First-principles data

Task: estimate the HSE06 result for paraguanajuatite (Bi₂Se₃).
Answer: calculated maximum gap around the Fermi energy 0.803 eV and calculated electronic gap between occupied and empty levels 0.803 eV
As measured, Bi2Se3 (R-3m) has a band gap of 0.27 eV (tetradymite, 298 K).

Q: What does r²SCAN give for a neutral missing Li atom in tetragonal LiGaI₄ (space group I4̄) (48-atom simulation cell, with respect to the elemental phases)?
A: The formation energy is 3.72 eV.